Simulation summary

We ran optB88-vdW on tetragonal Ti2Ru (I4/mmm, #139) (remark: doubtful: it includes the strain energy of another functional's geometry) and found that its energy relative to the P4/mmm structure is -16.71 meV/atom.